r2SCAN+rVV10 run on OH/H-terminated Si(100)-(2×1) (one of each per dimer, all OH on the same side of the dimer row), surface O atom (bonded to Si, and to Ga of the adsorbate; level with the adsorbate-free surface's top heavy atom) beside the adsorbed product of the step O-H* + GaMe3 → O-GaMe2* + CH4, coverage 0.85 per nm² (remark: the surface is metastable, as it has a lower form; the product may have lower forms) finished: O–Si bond length = 1.61 Å, length of the O-Ga bond to the adsorbed species = 1.86 Å